Computed values

Within rigid-ion Morse (force field), ordered Mg$_{0.5}$Zn$_{0.5}$O in R$\bar{3}$m is found to have a volume of 9.3 Å³/atom.